Calculations on V at the Σ11 (332)[1-10] symmetric tilt grain boundary in bcc Mo (one solute atom per 0.93 nm²) with GGA-PBEsol (remark: the same calculation in r2SCAN missed its lab check) yield a lowest segregation energy, referenced to a substitutional site in bulk Mo (negative values favour segregation) of 0.06 eV.
With RPBE, we obtain for interfacial Be at coincident Mo(001)/TiN(001) (one solute atom per 0.79 nm², matched at 8:9 surface cells, rotated by 45°, TiN strained by -0.7% and -0.7%) (remark: not checked against measurements; an idealized interface, with no sites tried inside the TiN) a lowest segregation energy, referenced to a substitutional site in bulk Mo (negative values favour segregation) of -1.90 eV.
Calculations on S at the coincidence interface of Mo(110) with Ta-terminated WC-type TaN(0001) (substituting on the most open Mo site, one solute atom per 1.05 nm², matched at 15:14 surface cells, rotated by 0.4°, TaN strained by 1.4% and -0.7%) with r²SCAN (remark: not checked against measurements; an idealized interface, with no sites tried inside the TaN) yield a solute segregation energy, referenced to a substitutional site in bulk Mo (negative values favour segregation) of -0.71 eV.
With RPBE, we obtain for In at the coincidence interface of Mo(110) with β-Si3N4(0001) (one solute atom per 1.05 nm², matched at 15:2 surface cells, rotated by 19.5°, Si3N4 strained by 3.6% and 1.5%) (remark: not checked against measurements; an idealized interface, with no sites tried inside the Si3N4) a lowest segregation energy, referenced to a substitutional site in bulk Mo (negative values favour segregation) of -1.12 eV.